Crystal & Symmetry & System & Functional & Result \\
\hline
Sr2Ni5O12 & P-1, #2 & no spin & r2SCAN+rVV10 & calculated Eg^dir 1.04 eV \\
NaCo3CrS5 & Cm & - & r²SCAN & ρ 3.83 g/cc; E_compound − E_competing phases 24 meV per atom; cohesive energy Ec 4.14 eV per atom \\
Ca4BiBr5 & C2/m, #12 & gap: HSE06, wavelength: 589, thickness: 500 & r2SCAN+rVV10 with independent particles and HSE06's gap, at long wavelengths & index of refraction n(λ → ∞) at the independent-particle level 2.07; long-wavelength birefringence in the independent-particle approximation 0.081 \\
LiLaO2 & I41/amd & - & r2SCAN+rVV10 & E_compound − E_competing phases 163 meV per atom \\
SiHCl3 & Pnma, #62 & - & DD-r2SCANH & smallest vertical gap relative to the band gap Eg, both from DD-r2SCANH 0.01 eV \\
RbMg2HTe2 & P4/mmm, #123 & - & r2SCAN+rVV10 & modulus of rigidity 20.1 GPa; tensile modulus 49 GPa \\
NaBaAg2Te4 & P4mm, #99 & - & r2SCAN+rVV10 & ρ 6.35 g/cc; E_compound − E_competing phases 3 meV per atom; cohesive energy Ec 3.26 eV per atom; DOS(EF) 0.30 per eV per atom \\
PbSe & P4/m, #83 & - & r2SCAN+rVV10 & net spin moment 0.00 μB/atom \\